First-principles data

Hf5CN4 (C2/m) / MACE-MPA-0 (machine-learned potential) / lowest optical-branch frequency at the BZ center (negative for an imaginary mode) 95.87 cm⁻¹
Co2RhTi (P4/mmm), substitutional Fe on the Rh site (Fe_{Rh}), 1/8 substitution / DFT (PBEsol) / electronic DOS in a window of about ±0.4 eV centered on the Fermi energy 1.270 states/eV per atom / DOS spin polarization near EF -6.24 % / total spin magnetic moment of the cell 3.365 μB / max. atomic spin moment ms 1.674 μB
ZnSnSSe (R3m), nanosheet, 3-layer-thick film / DFT-LDA / cleavage energy 0.39 J m⁻²
InCuO3 (R3m), (11-20)-oriented surface, slab thickness = 8.5 Å / HSE06 hybrid DFT (remark: doubtful: the cells may differ in a second way, such as a distortion that only some of them made, so their differences needn't come from the stated change) / calculated minimum direct band gap 1.587 eV
SrHI, S substituting for I in a sheet, 1 in 8 / HISS / calculated widest DOS gap near the Fermi level EF 3.077 eV / calculated E_gap (HOMO-LUMO) 2.306 eV / total spin magnetic moment of the cell 1 μB / max. atomic spin moment ms 0.787 μB
VMgN2 (R-3m), (10-10)-oriented surface, slab thickness = 5.0 Å / SevenNet-0 (machine-learned potential) / surface formation energy 1.46 J m⁻²
MgNiO3 (Pnma), (001) surface, 7.3 Å film / HSE06 hybrid DFT / calculated minimum direct band gap 1.279 eV
Nb2ZrHfSi2 (I4mm) / HSE06 hybrid DFT / calculated VBM–CBM gap 0.00 eV
LaBaTe2 (P63/mmc) / r2SCAN meta-GGA / electronic DOS in a window of about ±0.4 eV centered on the Fermi energy 0.523 states/eV per atom
Ge11Si (R3), neutral Ge vacancy defect (Vac_{Ge}) (site 4 of 7), periodic cell with 48 atoms / r2SCAN meta-GGA / calculated E_gap (HOMO-LUMO) 0.000 eV
CaRhAl11 (P-1), neutral Al vacancy (next to 9 Al, 2 Ca and 1 Rh), 26-atom cell, from the pure elements / r2SCAN meta-GGA / formation energy 0.62 eV
Sn4MnTe5 (I4), (110)-oriented surface, slab thickness = 6.9 Å / HSE06 hybrid DFT (remark: not the ground state) / max. atomic spin moment ms 4.497 μB
Cu2NaN (P4/mmm) / DFT (PBEsol) / volume per atom 16.7 Å³/atom
MoNbTi (P3m1), (11-20)-oriented surface, slab thickness = 4.5 Å / HSE06 hybrid DFT / electronic DOS in a window of about ±0.2 eV centered on the Fermi energy 1.127 states/eV per atom
YLa5Sb6 (C2/m), (010)-oriented surface, slab thickness = 20.4 Å / DFT (PBEsol) / electronic DOS in a window of about ±0.2 eV centered on the Fermi energy 0.257 states/eV per atom
In2Au4Pd (Cmmm), neutral Pd-on-In antisite defect (Pd_{In}), periodic cell with 28 atoms / r2SCAN meta-GGA / mean outward NN displacement Δr around the defect -0.029 Å / maximum host-atom displacement 0.099 Å
CrLiRb2Br6 (P-3m1), (10-10)-oriented surface, slab thickness = 6.3 Å / DFT-LDA (remark: doubtful: it includes the strain energy of another functional's geometry) / surface formation energy 0.18 J m⁻²
AlGaPt2Sr (I-4m2), (100)-oriented surface, slab thickness = 6.3 Å / HSE06 hybrid DFT / electronic DOS in a window of about ±0.2 eV centered on the Fermi energy 0.353 states/eV per atom
Ni2SrP2 (I4/mmm), (100)-oriented surface, slab thickness = 3.9 Å / DFT (PBEsol) / WF 4.76 eV
RhNi3Si2 (Pmc21), (010) surface, 13.8 Å film / r2SCAN+rVV10 / electronic DOS in a window of about ±0.2 eV centered on the Fermi energy 0.295 states/eV per atom
MgRa2F6 (I4/mmm), (100)-oriented surface, slab thickness = 8.2 Å / DFT (PBEsol) / calculated minimum direct band gap 5.687 eV
GaIr2W (P4/mmm), (110)-oriented surface, slab thickness = 4.0 Å / HSEsol+SOC / WF 4.92 eV
copper(I) tetracyanoborate (CuBC4N4) (P-43m), substitutional Bi on the C site (Bi_{C}), 1/16 substitution / r2SCAN meta-GGA / max. atomic spin moment ms 0.165 μB
In4Ga4SSe7 (Cm), Fe substituting for Ga (site 1 of 4), 1 in 8 / r2SCAN+D3(BJ) / energy of substitution 1.61 eV